r²SCAN run on O2 Si1 (I4/mmm, #139) finished: density = 1.64 g/cm3, ΔE vs. competing phases = 21 meV/atom, energy of cohesion = 6.45 eV/atom; vs experiment: O2 Si1 (phase not stated): density = 2.65 g/cm³ (crystalline), cohesive energy = 6.43 eV per atom (heats of formation)
r²SCAN run on Ba1 Ir1 La1 O3 Sc1 Si1 (P4/nmm, #129) finished: density = 7.36 g/cm3, ΔE vs. competing phases = -3 meV/atom, energy of cohesion = 6.51 eV/atom, D(EF) = 0.21 per eV per atom
r²SCAN run on O3 Ti1 Tl2 (Pnma, #62) finished: density = 7.22 g/cm3, ΔE vs. competing phases = -49 meV/atom, energy of cohesion = 4.97 eV/atom
r²SCAN run on Al1 Ir2 Si1 (P4/mmm, #123) finished: density = 13.63 g/cm3, energy of cohesion = 6.34 eV/atom, D(EF) = 0.211 per eV per atom
GGA-PBEsol run on Zr3Ta2BeGa3 (P63/mcm) finished: density = 9.28 g/cm3, ΔE vs. competing phases = 78 meV/atom, D(EF) = 0.73 per eV per atom
r²SCAN run on Li2HgSiO4 (Pmn21) finished: density = 5.70 g/cm3, ΔE vs. competing phases = 13 meV/atom, energy of cohesion = 4.59 eV/atom
GGA-PBEsol run on Se16 V11 (P-1, #2) finished: density = 6.44 g/cm3, ΔE vs. competing phases = 2 meV/atom, D(EF) = 0.65 per eV per atom
r²SCAN run on Ba1 Hf2 N3 (P-3m1, #164) finished: density = 10.44 g/cm3, ΔE vs. competing phases = 41 meV/atom, energy of cohesion = 6.50 eV/atom, D(EF) = 0.19 per eV per atom
r²SCAN run on Ca2As2O7 (P-1) finished: density = 3.97 g/cm3, ΔE vs. competing phases = -11 meV/atom, energy of cohesion = 4.99 eV/atom
r²SCAN run on Mo3 N6 Sc2 (P63/mcm, #193) finished: density = 6.48 g/cm3, energy of cohesion = 6.18 eV/atom
r2SCAN+rVV10 run on F1 In1 O1 (P21/c, #14) finished: density = 6.16 g/cm3, energy of cohesion = 4.37 eV/atom; vs experiment: F1 In1 O1 (Fddd): density = 6.6 g/cm³
r²SCAN run on Al1 Ge1 Si8 Ti5 (I41/a, #88) finished: density = 4.31 g/cm3, ΔE vs. competing phases = 23 meV/atom, energy of cohesion = 5.08 eV/atom, D(EF) = 0.21 per eV per atom
r²SCAN run on Ti8C7 (P-1) finished: density = 4.77 g/cm3, ΔE vs. competing phases = -5 meV/atom, energy of cohesion = 7.04 eV/atom, D(EF) = 0.20 per eV per atom
r2SCAN+rVV10 run on B9C2N9 (P1) finished: density = 2.33 g/cm3, ΔE vs. competing phases = 35 meV/atom, energy of cohesion = 7.00 eV/atom
r2SCAN+rVV10 run on In11 Rb1 Sc12 Se36 Ta4 (P-6m2, #187) finished: density = 5.13 g/cm3, ΔE vs. competing phases = 116 meV/atom, energy of cohesion = 4.54 eV/atom
r²SCAN run on N5 Sc3 Ti3 (C2/m, #12) finished: density = 4.64 g/cm3, ΔE vs. competing phases = 30 meV/atom, energy of cohesion = 6.47 eV/atom, D(EF) = 0.32 per eV per atom